Calculated properties

dehydrated amorphous SiO2 with strained, exposed Si sites and 1.4 free OH/nm², C atom (bonded to 3 H and O) of intact adsorbed Hf(MeCp)2Me(OMe), coverage 0.69 per nm² by PBEsol ΔSCF on r2SCAN+rVV10 geometries (remark: its lab check passed, but had no case like this; one small patch, and a learned potential made the glass; the surface is metastable, as it has a lower form) -> binding energy Eb of the carbon 1s level with respect to the vacuum level of the surface without adsorbates (calibrated to one measured line) 291.84 eV
clean (0001) surface of ruthenium, C atom (in C14H16Ru; bonded to 3 H and C; one of 2 alike) of reacted Ru(EtCp)2 (split into C14H16Ru (on Ru) and 2 × H (on Ru)), coverage 0.99 per nm² by PBEsol ΔSCF on r2SCAN+rVV10 geometries (remark: its lab check passed, but had no case like this; other products may be lower; the hole is probably overscreened in this small cell; a charge-transfer final state, so the main line may lie higher) -> C 1s core-level binding energy (CLBE, Fermi-level reference, aligned to one measured peak) 285.40 eV